PBEsol on HSE06 geometries run on BN (space group F-43m), C on N's site next to C on N's site, charge -1, spin 1/2, about C2v symmetry, nucleus: B with 3 N at 1.56 to 1.59 Å and 1 C at 1.61 Å, 1.61 Å from the atom with the most spin, mean of 2 alike finished: isotropic ¹¹B hyperfine coupling constant = 35.4 MHz, ¹¹B anisotropic hyperfine constant b (A∥ = a + 2b) = 7.44 MHz, nuclear quadrupole coupling constant of ¹¹B = -0.92 MHz, net spin within the atom's Voronoi cell = 0.065 electrons